First-principles data

According to r2SCAN shifted to the HSE06 gap, Ba3PuTi2O9 in P-3m1, no. 164 has a photon energy at which the direct absorption coefficient reaches 1 μm⁻¹ of 3.21 eV, a calculated energy difference ΔE (absorption onset minus band gap) of 0.00 eV, a photon energy at which the direct absorption coefficient reaches 10 μm⁻¹ of 3.62 eV, an optical absorption coefficient for vertical transitions at a wavelength of 589 nm of 0.00 per μm and a η_max of an ideal 0.5 μm thick solar cell (direct transitions only) of 2.5 %. According to r2SCAN+rVV10 shifted to the HSE06 gap, InSnF3 in Cmc21, no. 36 has a photon energy at which the direct absorption coefficient reaches 1 μm⁻¹ of 3.09 eV, a calculated energy difference ΔE (absorption onset minus band gap) of 0.01 eV, a photon energy at which the direct absorption coefficient reaches 10 μm⁻¹ of 3.10 eV, an optical absorption coefficient for vertical transitions at a wavelength of 589 nm of 0.00 per μm and a η_max of an ideal 0.5 μm thick solar cell (direct transitions only) of 3.6 %. According to r2SCAN shifted to the HSE06 gap, Na5H7Se4O18 in P-1, no. 2 has a photon energy at which the direct absorption coefficient reaches 1 μm⁻¹ of 6.35 eV, a calculated energy difference ΔE (absorption onset minus band gap) of 0.63 eV, a photon energy at which the direct absorption coefficient reaches 10 μm⁻¹ of 6.92 eV, an optical absorption coefficient for vertical transitions at a wavelength of 589 nm of 0.00 per μm and a η_max of an ideal 0.5 μm thick solar cell (direct transitions only) of 0.0 %. At the r2SCAN+U shifted to the HSE06 gap level, BaCaMnF7 in P21/c, no. 14 shows a photon energy at which the direct absorption coefficient reaches 1 μm⁻¹ of 3.96 eV, a calculated energy difference ΔE (absorption onset minus band gap) of 0.04 eV, a photon energy at which the direct absorption coefficient reaches 10 μm⁻¹ of 7.03 eV, an optical absorption coefficient for vertical transitions at a wavelength of 589 nm of 0.00 per μm and a η_max of an ideal 0.5 μm thick solar cell (direct transitions only) of 0.0 %. According to r2SCAN+rVV10 shifted to the HSE06 gap, C14H10AgN5O3S2 in P2/c, no. 13 has a photon energy at which the direct absorption coefficient reaches 1 μm⁻¹ of 3.11 eV, a calculated energy difference ΔE (absorption onset minus band gap) of 0.26 eV, a photon energy at which the direct absorption coefficient reaches 10 μm⁻¹ of 3.26 eV, an optical absorption coefficient for vertical transitions at a wavelength of 589 nm of 0.00 per μm and a η_max of an ideal 0.5 μm thick solar cell (direct transitions only) of 2.6 %. According to r2SCAN+rVV10 shifted to the HSE06 gap, C12H12AgCuN3O7 in P-1 has a photon energy at which the direct absorption coefficient reaches 1 μm⁻¹ of 4.22 eV, a calculated energy difference ΔE (absorption onset minus band gap) of 0.49 eV, a photon energy at which the direct absorption coefficient reaches 10 μm⁻¹ of 4.94 eV, an optical absorption coefficient for vertical transitions at a wavelength of 589 nm of 0.00 per μm and a η_max of an ideal 0.5 μm thick solar cell (direct transitions only) of 0.1 %. At the r2SCAN shifted to the HSE06 gap level, Rb3B6O10Cl in R3m, no. 160 shows a photon energy at which the direct absorption coefficient reaches 1 μm⁻¹ of 6.91 eV, a calculated energy difference ΔE (absorption onset minus band gap) of 0.05 eV, a photon energy at which the direct absorption coefficient reaches 10 μm⁻¹ of 7.95 eV, an optical absorption coefficient for vertical transitions at a wavelength of 589 nm of 0.00 per μm and a η_max of an ideal 0.5 μm thick solar cell (direct transitions only) of 0.0 %. According to r2SCAN shifted to the HSE06 gap, Ra3NpO6 in C2/m, no. 12 has a photon energy at which the direct absorption coefficient reaches 1 μm⁻¹ of 4.76 eV, a calculated energy difference ΔE (absorption onset minus band gap) of 0.76 eV, a photon energy at which the direct absorption coefficient reaches 10 μm⁻¹ of 5.01 eV, an optical absorption coefficient for vertical transitions at a wavelength of 589 nm of 0.00 per μm and a η_max of an ideal 0.5 μm thick solar cell (direct transitions only) of 0.0 %.